PBEsol gives the band of the bend of OH bonded to Si (mixed with the Si-O stretch of OH bonded to Si; 2 modes per cell) at the reacting site after the step O-H* + SiH3(NiPr2) → O-SiH3* + HNiPr2 on α-cristobalite SiO2(101) surface with 4.9 single silanol groups per nm² (simulation cell of 1.6 nm²) (remark: not checked against measurements; another conformer than in r2SCAN+rVV10; the product may have lower forms) an out-of-plane IR intensity per cell of 100 km/mol.